First-principles data

PBE0-D3(BJ) gives the gas-phase reaction SeClI → SeCl + I a Se-I distance to the leaving ligand in the reactant of 2.492 Å, a total Wiberg-Mayer bond order to the leaving ligand of 1.02, a relaxed force constant of the bond that breaks of 187 N/m, a Bader charge on the leaving ligand in the reactant of 0.00 e and an electronic dissociation energy to unrelaxed fragments of 205 kJ/mol. PBE0-D3(BJ) gives the gas-phase reaction SeHI → SeH + I a Se-I distance to the leaving ligand in the reactant of 2.505 Å, a total Wiberg-Mayer bond order to the leaving ligand of 1.01, a relaxed force constant of the bond that breaks of 197 N/m, a Bader charge on the leaving ligand in the reactant of -0.03 e and an electronic dissociation energy to unrelaxed fragments of 218 kJ/mol. PBE0-D3(BJ) gives the gas-phase reaction SeMeI → SeMe + I a Se-I distance to the leaving ligand in the reactant of 2.504 Å, a total Wiberg-Mayer bond order to the leaving ligand of 0.99, a relaxed force constant of the bond that breaks of 192 N/m, a Bader charge on the leaving ligand in the reactant of -0.07 e and an electronic dissociation energy to unrelaxed fragments of 222 kJ/mol.